Compound; Symmetry; Functional; Result
tetragonal RuRhPt₄; P4/mmm, #123; r²SCAN; max. atomic-sphere spin moment m_s 1.10 μB
monoclinic Pu₂Si₂O₇; C2/m, #12; r2SCAN+U; max. atomic-sphere spin moment m_s 4.43 μB
Sr8Fe2Ru2O13; C2/m; r2SCAN+U; max. atomic-sphere spin moment m_s 3.69 μB
monoclinic NaTl₂US₄; P2/m, #10; r2SCAN+rVV10; max. atomic-sphere spin moment m_s 1.20 μB
triclinic CrSn₂F₆; P1̄, #2; r2SCAN+U+rVV10; max. atomic-sphere spin moment m_s 3.01 μB
trigonal Ba₃MnSn₂O₉; P3̄m1, #164; r2SCAN+U; max. atomic-sphere spin moment m_s 2.69 μB
V3Co3Ga2; R3m; r²SCAN; max. atomic-sphere spin moment m_s 1.55 μB
monoclinic Li₃PaV₂S₆; C2/m, #12; r²SCAN; max. atomic-sphere spin moment m_s 2.22 μB
W6PCl17; C2; r2SCAN+U+rVV10; max. atomic-sphere spin moment m_s 1.52 μB
orthorhombic NaO₃; Imm2, #44; r²SCAN; max. atomic-sphere spin moment m_s 0.30 μB
trigonal Rb₂LaGdO₄; P3̄m1, #164; r²SCAN; max. atomic-sphere spin moment m_s 6.88 μB
trigonal Ba₃Fe₂NpO₉; P3̄m1, #164; r2SCAN+U; max. atomic-sphere spin moment m_s 3.87 μB
orthorhombic LiCuPdO₄; Imma, #74; r²SCAN; "max. atomic-sphere spin moment m_s 1.01 μB; energy difference E_non-AM − E_AM between the most stable non-altermagnetic and altermagnetic orders -70 meV per magnetic atom"
trigonal TiVCl₆; P3̄1m, #162; r2SCAN+U+rVV10; max. atomic-sphere spin moment m_s 2.23 μB
tetragonal Ca₂MnIr₄P₃; P4̄m2, #115; r²SCAN; max. atomic-sphere spin moment m_s 3.34 μB
tetragonal Cs₂CuHgCl₆; I4/mmm, #139; r2SCAN+U+rVV10; max. atomic-sphere spin moment m_s 0.54 μB
BeMnGa4Se8; P-4; r²SCAN; max. atomic-sphere spin moment m_s 4.23 μB
tetragonal ZrTaMn₂Ir₂Al₂; P4̄m2, #115; r²SCAN; "max. atomic-sphere spin moment m_s 3.55 μB; average spin splitting in the highest 1 eV of occupied states 0.090 eV; average spin splitting within 1 eV above the conduction band minimum 0.094 eV; highest degree of spin polarisation of an electric current 6 %; energy difference E_non-AM − E_AM between the most stable non-altermagnetic and altermagnetic orders 1.2 meV per magnetic atom"
orthorhombic VTc₂O₉; Cmc2₁, #36; r2SCAN+rVV10; "max. atomic-sphere spin moment m_s 0.52 μB; energy difference E_non-AM − E_AM between the most stable non-altermagnetic and altermagnetic orders -27 meV per magnetic atom"
CaMo(BO3)2; C2/c; r2SCAN+U; max. atomic-sphere spin moment m_s 1.15 μB
monoclinic Ce₈FeS₁₇; C2/m, #12; r²SCAN; max. atomic-sphere spin moment m_s 3.59 μB
orthorhombic NbFeSi; Pnma, #62; r²SCAN; "max. atomic-sphere spin moment m_s 2.35 μB; average spin splitting in the highest 1 eV of occupied states 0.085 eV; average spin splitting within 1 eV above the conduction band minimum 0.059 eV; energy difference E_non-AM − E_AM between the most stable non-altermagnetic and altermagnetic orders 24 meV per magnetic atom"
hexagonal Ti₆PdSn₂; P6̄2m, #189; r²SCAN; max. atomic-sphere spin moment m_s 0.93 μB
monoclinic ZrMnZn₁₁; C2/m, #12; r²SCAN; max. atomic-sphere spin moment m_s 3.53 μB